{"compound": "Sn₃S₅Se", "system": "two-dimensional structure", "method": "revPBE", "remark": "doubtful", "ionization potential [eV]": 6.55}